* InGaZnO$_4$ quenched into the amorphous state at 3 K ps⁻¹, Zn atom (bonded to 4 O at 1.91 to 2.02 Å), melt-quench model no. 4, without defects: HSE06 on r2SCAN geometries (remark: such values missed their lab check; a learned potential made the glass) ⁶⁷Zn quadrupole coupling constant (C_Q) -18.7 MHz
* amorphous SiO$_2$ film surface with an areal OH density of 4.1/nm², reaction O-H* + Ru(PhEt)(Et-chd) → O-Ru(PhEt)(Et-chd·H)* (Ru(PhEt)(Et-chd) = (1-ethyl-1,4-cyclohexadiene)(ethylbenzene)ruthenium) at a full inhibitor layer of trimethoxy(propyl)silane (bound by Si(nPr)(OMe)3 + H* → SiC5H13O2* + CH4O; 2.8 per nm²), 1.45 nm² supercell, gas pressure 10 Pa: transition-state theory on rev-vdW-DF2//r2SCAN+rVV10 (remark: not checked against measurements; a structure isn't fully relaxed; crowded by its periodic images; from a constrained structure, not a true saddle; one patch of a glass that a learned potential made; the final products' energy is unknown; the slab has a lower form; with estimated vibrations) lg(r$_{net}$ / s⁻¹) per site, competing pathways excluded, T = 150 °C -73.5, lg(r$_{net}$ / s⁻¹) per site, competing pathways excluded, T = 250 °C -59.9, lg(r$_{net}$ / s⁻¹) per site, competing pathways excluded, T = 350 °C -50.6
* 180° domain wall parallel to (11-20) in Al$_{0.583}$Mg$_{0.208}$Hf$_{0.208}$N (wurtzite, P6_3mc), armchair-type inversion domain boundary, one disorder realization with 240 sites: HSE06 on r2SCAN+rVV10 geometries (remark: not checked against measurements) γ$_{DW}$ 222 mJ/m², mean domain-wall motion barrier (rigid planar wall, one step) 160 mJ/m²
* a-SiO$_2$/a-InGaZnO$_4$ interface with a nearby oxygen vacancy, 5.6 Å from interface 1 in a-SiO$_2$, coordinated by 2 Si: hybrid DFT (HSE06) (remark: one site in one model) total spin magnetisation in charge state 0 0.00 μB, R$_{min}$(Si-Si) across the vacancy (charge 0) 2.43 angstrom
* Al$_7$ScN$_8$ in Cm, No. 8, $\mathrm{B_{N}}$ center, ordered alloy, Wyckoff position 2a, coordinated by 4 Al at an average distance of 1.94 Å: hybrid DFT (HSE06) (remark: a further charge may be stable) highest stable defect charge state 4 e, lowest stable net charge -2 e
* a Si dangling bond (backed by two Si and one O) near the interface of HfSiO4 on Si(001), 0.6 Å into the Si from interface 2, the lower (001) face of Si against HfSiO4, total charge 0, reaction: Si• + HF → Si-F + H: DFT (r2SCAN) (remark: one path at one site in one model; the released atom ends up bonded, not free; not checked against measurements) formation energy of the initial state from the neutral dangling bond and gas-phase HF -0.34 eV, E$_{TS}$ − E(DB⁰) − E(HF, gas) 0.83 eV, E$_{FS}$ − E(DB⁰) − E(HF, gas) -1.06 eV, reaction energy from isolated reactants to isolated products -0.09 eV
* isolated neutral In–Lu atom pair, lowest-energy state found, with respect to the isolated atoms: scalar-relativistic r2SCAN (remark: not checked against measurements) V(r = 0.4 Å) 7786.7 eV, V(r = 0.45 Å) 5367.5 eV, V(r = 0.5 Å) 3781.8 eV, V(r = 0.6 Å) 2031.6 eV, V(r = 0.7 Å) 1159.5 eV, V(r = 0.8 Å) 678.0 eV
* clean Mo(110) surface, C atom (bonded to 2 H, C and Zn) of intact adsorbed ZnEt2, areal coverage of 0.89 per square nanometer: PBEsol ΔSCF on r2SCAN+rVV10 geometries (remark: its lab check passed, but had no case like this; at best metastable, as a reacted form is lower) binding energy E$_b$ of the carbon 1s level with respect to the Fermi energy after calibration to one experimental line 283.27 eV
* Si nitride Si-N bond cleavage by OH⁻ (SiF3-NHSi(OH)3 cluster, aqueous phase), 3 further explicit waters, etchant at 1 mol/L, associative path: r2SCAN-D4/SMD//B3LYP-D4 (remark: this method missed its lab check) complexation free energy at 25 °C (reactant complex minus separated reactants) -28.2 kJ/mol, relative Gibbs energy of TS1 (Si-O bond forming and H transfer, 25 °C, separated reactants taken as zero) -10.4 kJ/mol, free energy of intermediate 1 (adduct) at 25 °C with respect to the separated reactants -80.4 kJ/mol, relative free energy of TS2 at 25 °C (Si-O bond formation, separated reactants taken as zero) -24.3 kJ/mol, Gibbs free energy of the second intermediate (adduct) relative to the separated reactants at 25 °C -26.4 kJ/mol, TS3 Gibbs energy vs. free reactants (2 H transfers, 25 °C) -28.2 kJ/mol
* ferroelectric TaLiO$_3$, $\mathrm{Si_{O}}$ center, under the most favourable growth conditions for the dopant, Δμ_Si = -0.76 eV and Δμ_O = -4.2 eV relative to the elemental phases: r2SCAN with HSE06 band edges (remark: an unsure finite-size correction; not checked against measurements) defect formation energy at the valence band maximum (q = +6) -19.53 eV, defect formation energy at the valence band maximum (q = +5) -15.24 eV, defect formation energy at mid-gap -3.22 eV
* thermal ALD of WSi2 on Si-terminated tetragonal WSi2(112) from W(CO)6, then SiH2I2, doses: 10 Pa for 2 s then 100 Pa for 10 s, with 5 s purges: a mean-field microkinetic model on RPBE//rev-vdW-DF2 (worse than guessing on published processes) (remark: this model missed its lab check; growth from the precursor alone may be false; the model has no sink for the precursor's carbon, so any that stays limits growth; saturation is unsure, as dense layers rebuild the surface; no growth of WSi2; that may be false, as this functional puts deposition too far uphill) net Si atom uptake per ALD cycle at 400 °C 0.00 atoms/nm², net W atom uptake per ALD cycle at 400 °C 0.00 atoms/nm²
* V_O in amorphous In-Ga-O (In:Ga = 1:2 at. ratio), 180-atom model no. 2: hybrid DFT (HSE06) (remark: a learned potential made the glass; not checked against measurements; corrected for the glass's own relaxation) long-range migration barrier from the lowest-energy site, charge state +2 1.56 eV
* Rh in Fm-3m, free-standing 1.76 nm thick (111) film, 8 atomic layers: PBEsol on rescaled r2SCAN geometries (remark: the relaxation wasn't fully converged; functionals differ widely on its moments) max. site magnetic moment 0.00 μB
* amorphous indium-gallium oxide (2:1 In:Ga), Ga atom (bonded to 5 O; 2.41 Å from the defect) at interstitial H (charge -1; as a hydroxyl; nearest metals Ga at 2.4 Å, In at 2.5 Å, Ga at 2.6 Å, In at 2.6 Å and In at 2.7 Å): DFT (r2SCAN) (remark: not checked against measurements; a learned potential made the glass; metals trap two of the electrons, and in HSE06 such forms are almost never as stable as charge +1; without the cell's charged background, about 0.2 eV higher per unit of positive charge; with the core hole its sign may differ) Ga 1s binding energy shift in the initial-state approximation, relative to the Ga mean in the pristine film 0.38 eV, Ga 1s binding energy shift in the initial-state approximation, relative to the same atom without the defect 0.33 eV
* monoclinic Ga$_2$O$_3$, $\mathrm{v_{O}}$–$\mathrm{C_{O}}$ pair, charge +2, on the O site with 4 Ga at 1.87 to 2.08 Å and the O site with 3 Ga at 1.84 to 1.94 Å, atom: Ga with 4 O at 1.88 to 2.19 Å and 1 C at 1.97 Å, 2.0 Å from the defect: HSE06 ΔSCF on r2SCAN geometries (remark: such values missed their lab check, which had only other elements) ΔE$_B$(Ga 2p) relative to the same site in the perfect lattice 0.40 eV, Ga 2p core-level binding energy shift relative to the average over Ga sites in the perfect crystal 0.35 eV
* amorphous phase of In-Ga-Zn-O with 1:1:2 cation stoichiometry, O atom (bonded to 2 In and 2 Zn; 2.77 Å from the defect) at interstitial H (charge +1; as a hydroxyl; nearest metals Zn at 2.5 Å, Zn at 2.6 Å, In at 2.7 Å, In at 2.8 Å and Ga at 2.9 Å): DFT (r2SCAN) (remark: not checked against measurements; a learned potential made the glass; includes a lasting rearrangement of the glass; without the cell's charged background, about 0.2 eV higher per unit of positive charge; with the core hole its sign may differ) O 1s binding energy shift in the initial-state approximation, relative to the O mean in the pristine film 0.05 eV, O 1s binding energy shift in the initial-state approximation, relative to the same atom without the defect 0.01 eV